{"compound": "CuGaMg2S4", "space_group": "I-4, tetragonal", "method": "r²SCAN+rVV10, under hydrostatic pressure", "bulk modulus under hydrostatic pressure [GPa]": 73}
{"compound": "europium(II) sulfate", "space_group": "Cmcm, orthorhombic", "method": "r²SCAN+rVV10, under hydrostatic pressure", "bulk modulus under hydrostatic pressure [GPa]": 62}